Calculated properties

HSE06 predicts that Rb2SbBrCl4 (Cm, no. 8) has a calculated electronic band gap of 3.92 eV.
r²SCAN gives LiScTiO4 (I-4m2, no. 119) a calculated electronic band gap of 2.00 eV.
PBE predicts that IrSiB2P5 (P1, no. 1) has a calculated electronic band gap of 1.69 eV.
r²SCAN gives LuHfB8 (Cmmm, no. 65) a calculated electronic band gap of 0.00 eV.
r2SCANh predicts that CuCd2AlSe4 (I-42m, no. 121) has a calculated electronic band gap of 1.65 eV.
HSE06 predicts that CsBiTe4 (P4/nbm, no. 125) has a calculated electronic band gap of 0.08 eV.
HSE06 gives AuCl (P21/m) a calculated electronic band gap of 3.01 eV.
r2SCAN+D4 predicts that ordered Ta0.5Nb0.5I4 (Cc, no. 9) has a calculated electronic band gap of 0.72 eV.